First-principles data

We ran r2SCAN on the (112) SnCd8Mg27Te36 surface (space group P-4m2) and found that its E_surf is 0.5 J/m^2.